First-principles data

According to r2SCAN meta-GGA, Ni₂LaAsN (space group Cmcm) (remark: without LO-TO splitting) has a highest zone-center phonon of 524 cm-1.
At the r2SCAN meta-GGA level, potassium hexafluorotitanate (K₂TiF₆) (space group P3̄m1) shows a percent change of axes for 1 percent of volume (a) of 0.28 and a percent change of axes for 1 percent of volume (c) of 0.43.
According to r2SCAN+rVV10, MgInAlTe4 (space group I-4) (at 300 K) has a cubic forces at classical thermal displacements percent of harmonic of 20, a four phonon percent of heat carrying phonons scattering of 9 and a tunnelling percent of conductivity of 1.
At the r2SCAN+U level, FeSr₂AsO₆ (space group Fm3̄m) shows a highest phonon frequency of 771 cm-1, a mean phonon frequency of 328 cm-1, a Debye temperature of the mean phonon frequency of 628 K, a widest phonon gap of 91 cm-1, a zero point energy of 60.9 meV/atom and an isochoric specific heat at 298 K of 0.493 J/(g K).
According to r2SCAN meta-GGA, strontium thiogallate (SrGa₂S₄) (space group I422) (300 K) has a lattice thermal conductivity within one 100 nm grain (a) of 1.4 W/(m K), a lattice thermal conductivity within one 100 nm grain (b) of 1.4 W/(m K) and a lattice thermal conductivity within one 100 nm grain (c) of 5.4 W/(m K).
According to r2SCAN meta-GGA, Y3AlO6 (space group R-3) (at 300 K) has a lattice thermal conductivity of 9.5 W/(m K), an isotopically pure lattice thermal conductivity of 9.5 W/(m K), a lattice thermal conductivity in 100 nm grains of 5.5 W/(m K), a lattice thermal diffusivity of 3.9 mm²/s, an isochoric heat capacity of 2.46 MJ/(m³ K) and a heat capacity weighted anharmonic linewidth percent of frequency of 1.6.
At the HSE06 hybrid DFT level, α-quartz-type beryllium fluoride shows an electronic permittivity of 1.78, a refractive index of 1.33, a birefringence of 0.003, a reflectance below the gap of 0.020 and an electronic polarisability of 1.60 Å³ per formula unit. When BeF2 (amorphous) is measured, the refractive index is 1.275 (at 589 nm).
According to r2SCAN+rVV10, Al₃Te₃I (space group Pnma) (300 K) has a lattice thermal conductivity (a) of 0.66 W/(m K), a lattice thermal conductivity (b) of 6.1 W/(m K) and a lattice thermal conductivity (c) of 0.48 W/(m K).